Simulation summary

Calculations on ordered Sn₀.₅Ge₀.₅S₀.₂₅Se₀.₇₅ (Pm, #6) (-3% biaxial strain in the (001) plane, other dimensions held) with PBEsol0 yield a calculated VBM–CBM gap of 1.08 eV.
Calculations on AlNb (P4/mmm) with DFT-LDA yield a volume of 16.0 Å^3/atom.